DFT results

| formula | space group | method | remark | heat of formation [eV per atom] |
|---|---|---|---|---|
| TaNb4P5 | C2/m | PBE | - | -0.6 |
| WReTe₄ | No. 6 | r2SCAN+rVV10 | doubtful: it includes the strain energy of another functional's geometry | 0.0 |
| Ca₂AlTaO₆ | No. 123 | PBE | doubtful: it includes the strain energy of another functional's geometry | -3.0 |
| NbW3Si8 | C2/m | PBE | - | -0.4 |
| ordered BeS₀.₈Se₀.₂ | No. 119 | PET-OMAD-S (machine-learned potential) | - | -1.0 |
| Ti₆IrAu | No. 200 | PBE | doubtful: it includes the strain energy of another functional's geometry | -0.5 |
| GaBO2Te | Cc | PBE | doubtful: it includes the strain energy of another functional's geometry | -1.1 |
| ZrVO₄ | No. 164 | PBE+D3(BJ) | - | -2.6 |